The band of the symmetric Ge-H stretch of GeH3 bonded to Ge (one mode per cell) at the reacting site after the step GeH4(g) → GeH3* + H* (at the two atoms of one dimer (bare Si and bare Ge)) on (001) face of silicon (2×1 structure, rest of the surface covered with H) (2.4 nm² surface cell) was studied in PBEsol (remark: the product may have lower forms), where its average length of the stretching bonds equals 1.536 angstrom.
The band of the O-H stretch of weakly hydrogen-bonded OH bonded to Si (one mode per cell) at the reacting site after the step O-H* + SiHCl3 → O-SiHCl2* + HCl on a-SiO2 with 4.1 surface OH sites per nm² (1.5 nm² surface cell) was studied in PBEsol (remark: one small patch, and a learned potential made the glass; the product may have lower forms), where its average length of the stretching bonds equals 0.983 angstrom.